The (010) face of NiPdSi2 (Pmc21) (17.5 Å film) was studied in PBE (remark: doubtful: it includes the strain energy of another functional's geometry), where its surface energy per unit area equals 1.7 J m-2.
Within r2SCAN, a neutral tellurium-site vacancy (V_{Te}) in alpha-GeTe (32-atom cell) is found to have an average nearest-neighbor outward relaxation at the defect site of -0.254 Å and a maximum change in position of a host atom of 0.805 Å.
chalcopyrite AgGaSe2 (I-42d) was studied in PBEsol+D3 (remark: doubtful: it includes the strain energy of another functional's geometry), where its formation energy from the elements equals -0.4 eV per atom. When AgGaSe2 (I-42d) is measured, the formation enthalpy is -239.4 kJ/mol (298 K, EMF).
Within r2SCAN, the (0001) face of D019 SnMg3 (10.3 Å film) is found to have a ⟨d_NN⟩ of 3.101 Å, a geometric slab thickness excluding atomic radii of 7.797 Å and a minimum atomic pair distance r_min of 3.095 Å.